Q: What does DFT (r2SCAN) give for HfPtCuZn (F-43m, no. 216)?
A: The ΔHf is -0.60 eV atom⁻¹.

Q: What does hybrid DFT (HSE06) give for C4H6N4O7 (P-1)?
A: The calculated smallest valence-to-conduction band separation at the same k-point is 3.46 eV and the calculated band gap including spin-orbit coupling is 3.46 eV.